AlAuTi (F-43m)
functional: PBEsol
Voigt-Reuss-Hill Poisson ratio ν_VRH: 0.305
longitudinal wave velocity of the polycrystalline aggregate: 5.037 km s⁻¹
transverse wave speed c_T in a polycrystalline solid: 2.666 km s⁻¹
θ_D from elastic constants: 336.3 K

rock-salt TiC (Fm-3m)
functional: r2SCAN
Voigt-Reuss-Hill Poisson ratio ν_VRH: 0.204
longitudinal wave velocity of the polycrystalline aggregate: 10.31 km s⁻¹
transverse wave speed c_T in a polycrystalline solid: 6.283 km s⁻¹
θ_D from elastic constants: 953.6 K
measured: Poisson's ratio 0.191 (NaCl type, 293 K), longitudinal speed of sound 10.09 km/s (ceramic, 96% dense, pulse-echo ultrasonic), transverse speed of sound 6.1 km/s (ceramic, 96% dense, pulse-echo ultrasonic), Debye temperature 845 K (calorimetric)

Fe5Ge3 (Im-3m)
functional: rVV10
Voigt-Reuss-Hill Poisson ratio ν_VRH: 0.332
longitudinal wave velocity of the polycrystalline aggregate: 5.822 km s⁻¹
transverse wave speed c_T in a polycrystalline solid: 2.917 km s⁻¹
θ_D from elastic constants: 426.5 K

SrSiS3 (Pm-3m)
functional: r2SCAN
Voigt-Reuss-Hill Poisson ratio ν_VRH: 0.258
longitudinal wave velocity of the polycrystalline aggregate: 6.174 km s⁻¹
transverse wave speed c_T in a polycrystalline solid: 3.529 km s⁻¹
θ_D from elastic constants: 428.9 K

IrKCs2F6 (Fm-3m)
functional: BLYP
Voigt-Reuss-Hill Poisson ratio ν_VRH: 0.296
longitudinal wave velocity of the polycrystalline aggregate: 3.323 km s⁻¹
transverse wave speed c_T in a polycrystalline solid: 1.788 km s⁻¹
θ_D from elastic constants: 217.8 K

Zr3ScS (Pm-3m)
functional: r2SCAN
Voigt-Reuss-Hill Poisson ratio ν_VRH: 0.264
longitudinal wave velocity of the polycrystalline aggregate: 6.112 km s⁻¹
transverse wave speed c_T in a polycrystalline solid: 3.459 km s⁻¹
θ_D from elastic constants: 401.5 K

NaSr4Ta3O12 (Im-3m)
functional: MACE-MPA-0 (machine-learned potential)
Voigt-Reuss-Hill Poisson ratio ν_VRH: 0.255
longitudinal wave velocity of the polycrystalline aggregate: 5.882 km s⁻¹
transverse wave speed c_T in a polycrystalline solid: 3.373 km s⁻¹
θ_D from elastic constants: 464.4 K

NbMn2Ge (Ama2)
functional: r2SCAN
Voigt-Reuss-Hill Poisson ratio ν_VRH: 0.310
longitudinal wave velocity of the polycrystalline aggregate: 6.397 km s⁻¹
transverse wave speed c_T in a polycrystalline solid: 3.356 km s⁻¹
θ_D from elastic constants: 474.2 K

Rh4InSe8 (F-43m)
functional: PBEsol
Voigt-Reuss-Hill Poisson ratio ν_VRH: 0.412

Bi4CaSrLi8 (P2/m)
functional: PBEsol
Voigt-Reuss-Hill Poisson ratio ν_VRH: 0.181
longitudinal wave velocity of the polycrystalline aggregate: 3.439 km s⁻¹
transverse wave speed c_T in a polycrystalline solid: 2.146 km s⁻¹
θ_D from elastic constants: 246.2 K

Y2NiZn (Fm-3m)
functional: LDA
Voigt-Reuss-Hill Poisson ratio ν_VRH: 0.337

GaAl3Mn4Ge4 (I4mm)
functional: r2SCAN
Voigt-Reuss-Hill Poisson ratio ν_VRH: 0.222
longitudinal wave velocity of the polycrystalline aggregate: 5.708 km s⁻¹
transverse wave speed c_T in a polycrystalline solid: 3.413 km s⁻¹
θ_D from elastic constants: 457.0 K

NiBa2SbO6 (Fm-3m)
functional: PBEsol
Voigt-Reuss-Hill Poisson ratio ν_VRH: 0.250
longitudinal wave velocity of the polycrystalline aggregate: 6.170 km s⁻¹
transverse wave speed c_T in a polycrystalline solid: 3.563 km s⁻¹
θ_D from elastic constants: 504.3 K

Ga2Sc6O (Fm-3m)
functional: HSE06
Voigt-Reuss-Hill Poisson ratio ν_VRH: 0.279
longitudinal wave velocity of the polycrystalline aggregate: 5.871 km s⁻¹
transverse wave speed c_T in a polycrystalline solid: 3.251 km s⁻¹
θ_D from elastic constants: 406.5 K

Mo3As (Pm-3n)
functional: SG4
Voigt-Reuss-Hill Poisson ratio ν_VRH: 0.328
longitudinal wave velocity of the polycrystalline aggregate: 6.204 km s⁻¹
transverse wave speed c_T in a polycrystalline solid: 3.142 km s⁻¹
θ_D from elastic constants: 427.1 K

Zn3Pt4Mn (Pmmm)
functional: PBEsol
Voigt-Reuss-Hill Poisson ratio ν_VRH: 0.332
longitudinal wave velocity of the polycrystalline aggregate: 4.456 km s⁻¹
transverse wave speed c_T in a polycrystalline solid: 2.236 km s⁻¹
θ_D from elastic constants: 309.4 K

Zn20Fe2Ti (Fd-3m)
functional: r2SCAN
Voigt-Reuss-Hill Poisson ratio ν_VRH: 0.262
longitudinal wave velocity of the polycrystalline aggregate: 5.121 km s⁻¹
transverse wave speed c_T in a polycrystalline solid: 2.910 km s⁻¹
θ_D from elastic constants: 401.2 K

Ni5Fe3 (Cmmm)
functional: PBEsol
Voigt-Reuss-Hill Poisson ratio ν_VRH: 0.295
longitudinal wave velocity of the polycrystalline aggregate: 6.363 km s⁻¹
transverse wave speed c_T in a polycrystalline solid: 3.432 km s⁻¹
θ_D from elastic constants: 517.7 K

Y6CaSe8 (Fm-3m)
functional: HSE06
Voigt-Reuss-Hill Poisson ratio ν_VRH: 0.249

PdRuAs (F-43m)
functional: r2SCAN
Voigt-Reuss-Hill Poisson ratio ν_VRH: 0.339
longitudinal wave velocity of the polycrystalline aggregate: 5.362 km s⁻¹
transverse wave speed c_T in a polycrystalline solid: 2.648 km s⁻¹
θ_D from elastic constants: 352.6 K

Cu3Au-type Pt3Mg
functional: r2SCAN
Voigt-Reuss-Hill Poisson ratio ν_VRH: 0.312
longitudinal wave velocity of the polycrystalline aggregate: 4.402 km s⁻¹
transverse wave speed c_T in a polycrystalline solid: 2.303 km s⁻¹
θ_D from elastic constants: 309.9 K

GaS (C2/m)
functional: r2SCAN+D3(BJ)
remark: doubtful
Voigt-Reuss-Hill Poisson ratio ν_VRH: 0.237

Cu6LuO8 (Fm-3m)
functional: PBEsol
Voigt-Reuss-Hill Poisson ratio ν_VRH: 0.375

BiCuCa (F-43m)
functional: PBEsol
Voigt-Reuss-Hill Poisson ratio ν_VRH: 0.242
longitudinal wave velocity of the polycrystalline aggregate: 3.708 km s⁻¹
transverse wave speed c_T in a polycrystalline solid: 2.164 km s⁻¹
θ_D from elastic constants: 248.7 K

AlZnRhIr (P-43m)
functional: r2SCAN
Voigt-Reuss-Hill Poisson ratio ν_VRH: 0.278
longitudinal wave velocity of the polycrystalline aggregate: 5.612 km s⁻¹
transverse wave speed c_T in a polycrystalline solid: 3.114 km s⁻¹
θ_D from elastic constants: 435.5 K

PbAgCs2Cl6 (Fm-3m)
functional: PBEsol
Voigt-Reuss-Hill Poisson ratio ν_VRH: 0.339
longitudinal wave velocity of the polycrystalline aggregate: 3.269 km s⁻¹
transverse wave speed c_T in a polycrystalline solid: 1.615 km s⁻¹
θ_D from elastic constants: 174.1 K

NiMo3 (Pm-3n)
functional: PET-OMat-S (machine-learned potential)
Voigt-Reuss-Hill Poisson ratio ν_VRH: 0.341
longitudinal wave velocity of the polycrystalline aggregate: 5.954 km s⁻¹
transverse wave speed c_T in a polycrystalline solid: 2.928 km s⁻¹
θ_D from elastic constants: 401.3 K

AgHf2S4 (Fd-3m)
functional: PBEsol
Voigt-Reuss-Hill Poisson ratio ν_VRH: 0.391

MgScCu4 (F-43m)
functional: HSE06
Voigt-Reuss-Hill Poisson ratio ν_VRH: 0.289

Sr2P (Fd-3m)
functional: PBEsol
Voigt-Reuss-Hill Poisson ratio ν_VRH: 0.280
longitudinal wave velocity of the polycrystalline aggregate: 3.447 km s⁻¹
transverse wave speed c_T in a polycrystalline solid: 1.905 km s⁻¹
θ_D from elastic constants: 184.4 K

Nb2Mn2FeAl (Cmcm)
functional: r2SCAN
Voigt-Reuss-Hill Poisson ratio ν_VRH: 0.234
longitudinal wave velocity of the polycrystalline aggregate: 5.891 km s⁻¹
transverse wave speed c_T in a polycrystalline solid: 3.473 km s⁻¹
θ_D from elastic constants: 475.0 K

face-centered cubic La
functional: PBEsol
Voigt-Reuss-Hill Poisson ratio ν_VRH: 0.189
longitudinal wave velocity of the polycrystalline aggregate: 2.885 km s⁻¹
transverse wave speed c_T in a polycrystalline solid: 1.786 km s⁻¹
θ_D from elastic constants: 181.4 K
measured: Poisson's ratio 0.28 (fcc, polycrystal, derived from measured elastic moduli), Debye temperature 132 K (fcc); La (P63/mmc): transverse speed of sound 1.486 km/s (293 K); La (hexagonal, P63/mmc): longitudinal speed of sound 2770 m/s (293 K)